Calculated properties

hybrid DFT (HSE06) gives KCdFBrCl (space group Pm) a ΔH_mix relative to KCdFCl₂ (P21/m) and KCdFBr₂ (P21/m) of 2.120 meV atom⁻¹.